NaInSe2 (R-3m, #166) by hybrid DFT (HSE06) → calculated minimum vertical gap between the valence and conduction bands 2.11 eV